## Pt16BiAs (C2/m)
DFT (PBEsol) results
θ_D from the mean sound velocity: 221.2 K

## TaNiSi2 (Cmcm)
DFT (PBEsol) results
remark: doubtful: it relaxed to a cell whose proportions differ from the given one's by over 8%
θ_D from the mean sound velocity: 366.1 K

## Cu2CdSiSe4 (Ama2)
DFT (PBEsol) results
θ_D from the mean sound velocity: 220.1 K

## TiNiSi3 (Cmmm)
DFT (PBEsol) results
θ_D from the mean sound velocity: 582.8 K